At the DD-PBE0 on HSE06 geometries level, the O$_\text{i}$–Pt$_\text{Si}$ pair in Si (charge -1, spin 1/2, about Cs symmetry, nucleus: Si with 1 Pt at 2.29 Å and 3 Si at 2.32 to 2.40 Å, 2.29 Å from the atom with the most spin) (remark: sensitive to the k-mesh; rough, as it's sensitive to the k-mesh; the isotropic part lacks core polarization) shows an A$_{iso}$(²⁹Si) of 16.2 MHz and a ²⁹Si anisotropic hyperfine parameter b (with A∥ = a + 2b) of -0.35 MHz.
At the PBEsol on HSE06 geometries level, Mn on Si's site in 4H-SiC [P63mc] (4H polytype, charge -1, spin 2, on the quasi-cubic site of Si, about Cs symmetry, nucleus: Si with 4 C at 1.87 to 1.90 Å, 3.05 Å from the atom with the most spin) (remark: the isotropic part lacks core polarization) shows an A$_{iso}$(²⁹Si) of -7.21 MHz and a ²⁹Si anisotropic hyperfine parameter b (with A∥ = a + 2b) of -0.80 MHz.
According to DFT-HSE06, C on O's site next to C on O's site in alpha-quartz SiO2 [P3221] (charge +1, spin 1/2, about C1 symmetry, nucleus: Si with 3 O at 1.60 to 1.61 Å and 1 C at 1.87 Å, 1.87 Å from the atom with the most spin) (remark: this charge is never the stable one; the isotropic part lacks core polarization) has an A$_{iso}$(²⁹Si) of -38.3 MHz and a ²⁹Si anisotropic hyperfine parameter b (with A∥ = a + 2b) of -5.14 MHz.
According to PBEsol on HSE06 geometries, the O$_\text{i}$–O$_\text{N}$ pair in β-Si$_{3}$N$_{4}$ (charge 0, spin 1/2, on the N site with 3 Si at a mean 1.73 Å, about Cs symmetry, nucleus: Si with 4 N at 1.71 to 1.77 Å, 2.92 Å from the atom with the most spin, mean of 2 alike) (remark: the isotropic part lacks core polarization) has an A$_{iso}$(²⁹Si) of 7.71 MHz and a ²⁹Si anisotropic hyperfine parameter b (with A∥ = a + 2b) of -0.80 MHz.